Task: estimate the vdW-DF-cx result for Ir4S3Sb4Se (R3) (remark: doubtful: it includes the strain energy of another functional's geometry).
Answer: energy of mixing from IrSbSe and IrSbS in the P213 structure 9.110 meV/atom